Calculated properties

At the DFT-PBEsol level, Mn5Pt (Cmmm, orthorhombic) (strained +2.25% in shear between [001] and [100]) shows an average nearest-neighbour interatomic distance of 2.477 angstrom, a minimum first-shell distance around Pt of 2.524 angstrom and a first-shell Pt bond distance (max.) of 2.591 angstrom.

At the DFT-HSE06 level, Li7Nb12S24 (P-1) shows a formation enthalpy of -1.39 eV atom⁻¹.

At the DFT-r2SCAN level, Zr4FeIr3 (I4/mmm, tetragonal) shows a lowest optical phonon frequency at Γ (imaginary shown as negative) of 58.79 cm⁻¹.

At the rSCAN level, In4NP2Sb (P3m1, trigonal) (P3m1 ordering, 10% unlike pairs) shows a calculated E_gap of 0.00 eV.

According to DFT-HSE06, Fe2Co (Cmcm, orthorhombic) has a calculated E_gap of 0.00 eV.

At the PBEsol+SOC level, Pt7Co (Fm-3m) (on the lattice of Ru7Co) shows a net spin moment of 0.37 μB/atom.

According to r2SCAN+rVV10, Pb2MgZnTe4 (Pmmm) has a density of states N(E) averaged over approximately EF ± 0.2 eV of 0.181 states/eV per atom.

At the HSE12s level, ordered AuAl0.5Ga0.5O2 (R-3m, rhombohedral) (in the unit cell of Ag2AlGaO4) shows a calculated E_gap of 1.49 eV.